Simulation summary

We ran r²SCAN+rVV10 shifted to the HSE06 gap on C10H11NO8Zn (P21) and found that its refractive index at long wavelengths is 1.77, its electronic permittivity is 3.13, its refractive index at 589 nm is 1.82, its birefringence at long wavelengths is 0.138, its birefringence at 589 nm is 0.164 and its Abbe number is 21.
We ran r2SCAN on Zr<sub>3</sub>Rh<sub>4</sub>Sn (#6) and found that its mean Bader basin volume (Zr) is 13.7 Å³, its mean Bader basin volume (Rh) is 20.7 Å³ and its mean Bader basin volume (Sn) is 18.9 Å³.